Computed values

Task: estimate the PBE0-D3(BJ)//ωB97X-D3(BJ) result for the gas-phase reaction MoOF4 + Si(NH2)4 → MoO(NH2)F3 + SiF(NH2)3 (second reactant: a molecular model of an amino group; surface modeled: silicon nitride) (remark: not checked against measurements).
Answer: Δ‡H at 298 K (singlet PES, referenced to separated reactants) -5.2 kJ/mol

Q: What does transition-state theory on optB88-vdW//r2SCAN+rVV10 (no better than guessing on published processes) give for the initial uptake of (cyclopentadienyl)tris(dimethylamido)hafnium after the inhibitor trichloro(propyl)silane (100 Pa; a layer with a one-molecule gap in each cell wherever it stays) on pristine Cu(111) compared to a-SiO2 with a surface OH density of 4.1 per nm² (at 10 Pa precursor) (remark: r2SCAN+rVV10 missed its lab check on sticking probabilities; first steps on ideal surfaces, not a film's selectivity; one patch of a glass that a learned potential made; the slab has a lower form; this approach missed its lab check on selectivity; uptake on Cu(111) may be too high)?
A: The log10 of the uptake rate ratio of Cu(111) to SiO2 at 150 °C is -0.1, the log10 of the uptake rate ratio of Cu(111) to SiO2 at 250 °C is -0.8 and the log10 of the uptake rate ratio of Cu(111) to SiO2 at 350 °C is -1.6.

Task: estimate the PBEsol result for a single Rh adatom at an A step (with a square microfacet), with Si in every second site of its edge, of Rh(111) (remark: the adatom is metastable, as it's lower once it enters or rearranges the surface; the added element's arrangement is assumed).
Answer: nearest-neighbor Si distance at the step foot 2.35 Å, Bader atomic charge at the step foot -0.24 e and Hirshfeld spin moment, absolute value, at the step's foot 0.00 Bohr magnetons

Q: What does transition-state theory on optB88-vdW//r2SCAN+rVV10 give for the reaction benzotriazole → C6H4N3* + H* (by N-H scission) on amorphous Al2O3 with 7.2 OH per nm² (1.11 nm² cell, gas at 10 Pa) (remark: r2SCAN+rVV10 missed its lab check on sticking probabilities; a higher saddle may lie on the way; includes a surface proton's move; one patch of a glass that a learned potential made; other bonds change too; the slab has a lower form; with estimated vibrations)?
A: The log10 of the rate constant from the adsorbed state in s⁻¹ at 250 °C is 7.2.

Task: estimate the LAK with a full core hole on r2SCAN geometries result for an O atom (neighbours Zn at 2.02 Å (which has 4 O), In at 2.05 Å (5 O), In at 2.25 Å (5 O), In at 2.34 Å (6 O)) in amorphous form of InGaZnO4 (pristine structure from quench run 5, 1 eV line broadening, absolute energy scale set by the measured peak of ZnO) (remark: such values missed their lab check; a learned potential made the glass).
Answer: O K-edge absorption onset at a cross section of 0.25 Mb 531.61 eV, center of mass of the O K-edge XAS spectrum between 528 and 548 eV 538.13 eV, energy of the 1st of 3 peaks in the oxygen K-edge X-ray absorption spectrum 533.1 eV, E_peak (O K-edge XAS, 2nd of 3 peaks) 537.1 eV and photon energy at the 3rd of 3 O K-edge absorption maxima 542.7 eV

Q: What does ωB97X-D3(BJ) give for the gas-phase oxidative addition IrCp(CO) + H2O → IrHCp(OH)(CO)?
A: The Hirshfeld atomic charge on iridium in reactant 1 is 0.03 e, the R_O–H (reacting bond in reactant 2) is 0.96 Å, the MBO of the reacting O–H bond in reactant 2 is 1.00 and the oxygen partial charge in reactant 2 (Hirshfeld scheme) is -0.33 e.

Task: estimate the B3LYP-D4/C-PCM result for the first transition state in the aqueous cleavage of the Si-O bond of Si(OH)3-OSiH3 (a cluster model of SiO2) by OH⁻ (3 further explicit waters, etchant at 1 mol/L, associative path; at this point: Si-O forms and H transfer).
Answer: distance between the central Si and the leaving O 1.670 Å, imaginary-mode frequency ν_i (magnitude) 203 cm^-1, incipient Si–O bond length 2.352 Å and entering group–reaction centre–leaving group angle 177 °

Task: estimate the ωB97M-V//ωB97X-D3(BJ) result for the gas-phase dissociation HfCl4(NHMe2) → HfCl4 + HNMe2 (remark: not checked against measurements).
Answer: bond strength (BDE, 0 K) 1.15 eV

Q: What does RPBE ΔSCF on r2SCAN+rVV10 geometries give for an O atom (bonded to C, and to 2 Ru of the surface) of intact adsorbed benzaldehyde on pristine ruthenium (0001) substrate (0.99 nm⁻² coverage) (remark: not checked against measurements)?
A: The core-level O 1s binding-energy shift (relative to O bonded to C in gaseous benzaldehyde, after adding the adsorbate-free surface's work function) is -1.89 eV.

Task: estimate the HSE06 on r2SCAN geometries result for an O atom (bonded to 1 In and 3 Zn at 1.94 to 2.20 Å) in amorphous indium-zinc oxide (1:3 In:Zn) (sample 2, generated by quenching, no defect introduced) (remark: such values missed their lab check; a learned potential made the glass).
Answer: ¹⁷O NMR quadrupolar coupling parameter C_Q 1.67 MHz

Task: estimate the LDA result for polar orthorhombic (Pca21) ZrO2 with Sc on 6.25% of the cation sites and compensating vacancies on 1.56% of the O sites ((111) film at -2% biaxial strain, one quasi-random Zr30Sc2O63 cell, uniform polarization reversal with the polar and spacer layers swapping roles) (remark: the same calculation in r2SCAN+rVV10 missed its lab check; real films switch at far lower fields).
Answer: E_c,int from the path's maximum slope, forward direction 12.3 MV/cm and intrinsic coercive field from max. dE/dP along the path, backward switching 9.4 MV/cm

Q: What does r2SCAN give for Si (Fd-3m, No. 227) ((111)[11-2] shear with a fixed superimposed hydrostatic pressure of 8 GPa, other stresses relaxed to their hydrostatic values, stress and strain in excess of the hydrostatic preload) (remark: not checked against measurements)?
A: The ideal shear strength (ISS) taken as the first peak in true stress is 7.89 GPa and the critical engineering shear strain at the stress peak is 28 %.

Q: What does LDA give for polar orthorhombic (Pca21) HfO2 with Al on 3.12% of the cation sites and Nb on 3.12% of the cation sites (0 GPa, one Hf30AlNbO64 quasirandom supercell, spatially uniform +P to −P switching, tetragonal pathway) (remark: not checked against measurements; the tetragonal structure is distorted)?
A: The ΔE_sw (switching barrier) is 65.6 meV per formula unit, the energy difference between the reversed and initial states at fixed dopant positions is -0.5 meV per formula unit and the spontaneous polarisation along c, taken as half the switched charge is 55.2 μC cm⁻².

Q: What does r2SCAN+rVV10 give for Ti-substituted Pca2₁ HfO2, 6.25% of cation sites (ε_biax = +2%, (111) film, one Hf30Ti2O64 SQS, monodomain, axes: 1 long, 3 along P (P = 0 in fluorite)) (remark: not checked against measurements)?
A: The C44 is 88 GPa, the C55 is 61 GPa and the C66 is 115 GPa.

Q: What does r2SCAN give for the (H_i + Vac_N) complex in wurtzite GaN (P63mc, No. 186) (net charge 0 e) (remark: such values missed their lab check, which had only other elements)?
A: The initial-state chemical shift of the Ga 2p binding energy with respect to the defect-free host, averaged over 2 atoms located 1.8 Å from the center of the defect is 0.52 eV, the initial-state chemical shift of the Ga 2p binding energy with respect to the defect-free host, averaged over 2 atoms located 2.2 Å from the center of the defect is 0.01 eV, the initial-state ΔBE(Ga 2p) vs. defect-free crystal (single atom at r = 2.9 Å from defect center) is 0.06 eV, the initial-state ΔBE(Ga 2p) vs. defect-free crystal (single atom at r = 3.2 Å from defect center) is 0.05 eV and the initial-state ΔBE(Ga 2p) vs. defect-free crystal (single atom at r = 5.5 Å from defect center) is -0.14 eV.

Task: estimate the HSE06-D3(BJ)//r2SCAN+rVV10 result for H2 adsorbed on a full inhibitor layer of (dimethylamino)trimethylsilane (bound by SiMe3(NMe2) + H* → SiC3H9* + C2H7N; 2.5 per nm²) on amorphous HfO2 surface with an OH density of 6.7 nm⁻² (1.19 nm² surface unit cell) (remark: r2SCAN+rVV10 missed its lab check on layers' densities and losses; one patch of a glass that a learned potential made).
Answer: ΔE_ads for the molecularly adsorbed state (negative = stable) -0.15 eV

Q: What does r2SCAN-D4//ωB97X-D3(BJ) give for the gas-phase dissociative electron attachment e⁻ + SiH3(NEt2) → SiH2(NEt2)⁻ + H (remark: not checked against measurements)?
A: The thermochemical threshold at 0 K is 2.59 eV.

Q: What does RPBE//r2SCAN+rVV10 give for the reaction Si2H6(g) → SiH3* + SiH3* (dissociative adsorption) at the two atoms of one dimer (bare Si and bare Si) on hydrogen-covered Si0.25Ge0.75 (001) surface with 2×1 periodicity, apart from the reaction site, with in-plane lattice constrained to silicon (ε = −3.0%) (surface cell area 2.36 nm²) (remark: r2SCAN+rVV10 missed its lab check on barriers; one random arrangement of the alloy)?
A: The activation energy from the adsorbed state is 0.55 eV, the energy of the transition state above the separated reactants is 0.84 eV, the reverse activation barrier E_a(rev) is 2.59 eV and the energetic span δE, max(E_j − E_i) with state j after state i is 0.84 eV.

Task: estimate the ωB97M-V//ωB97X-D3(BJ) result for gaseous B(allyl)Me2 (name: (allyl)dimethylborane) (remark: not checked against measurements; the ion is at best metastable).
Answer: adiabatic electron affinity (EA_a) -0.68 eV and E(neutral) − E(anion) at the anion's equilibrium geometry 1.32 eV

Task: estimate the ωB97M-V with measured sublimation enthalpies and rev-vdW-DF2's formation energy of the solid result for the reaction Nb(CH3O)5(g) + 2 SiH3CH3(g) → NbSi2(s) + 5 HCHO(g) + 9/2 H2(g) + 2 CH4(g) (remark: this method missed its lab check).
Answer: ΔH_r at 298 K 5.21 eV

Q: What does optB88-vdW//rev-vdW-DF2 give for chd adsorbed on Mo(321) (chd: 1,3-cyclohexadiene) (remark: the same calculation in rev-vdW-DF2 missed its lab check on binding energies)?
A: The G_ads (harmonic), 10 Pa, 200 °C is -1.56 eV, the G_ads (harmonic), 10 Pa, 300 °C is -1.29 eV and the G_ads (harmonic), 10 Pa, 400 °C is -1.02 eV.

Q: What does ωB97M-V//ωB97X-D3(BJ) give for the gas-phase reaction SiCl3(CH2CH2CH3) + SiH(NH2)3 → SiHCl2(CH2CH2CH3) + SiCl(NH2)3 (second reactant: a molecular model of a hydride on nitride; surface modeled: silicon nitride) (remark: not checked against measurements)?
A: The Δ‡H at 298 K (singlet PES, referenced to separated reactants) is 123.7 kJ/mol.

Task: estimate the RPBE//rev-vdW-DF2 result for the reaction SiCl3N(CH3)2* → N(CH3)2* + SiCl3* on Si-terminated hexagonal MoSi2(10-11) (remark: not checked against measurements).
Answer: reaction energy E_rxn, non-interacting separate adsorbates -0.18 eV

Task: estimate the LDA result for vacancy-compensated Sr-doped Pca2₁ HfO2, Sr on 3.12% of cation sites and vacancies on 1.56% of O sites (ε = -2% (biaxial), (111) film, Hf31SrO63 SQS supercell, uniform P reversal along the tetragonal-mediated path) (remark: the same calculation in r2SCAN+rVV10 missed its lab check; the tetragonal structure is distorted; real films switch at far lower fields).
Answer: E_c,int from the path's maximum slope, forward direction 16.9 MV/cm and intrinsic coercive field from max. dE/dP along the path, backward switching 8.8 MV/cm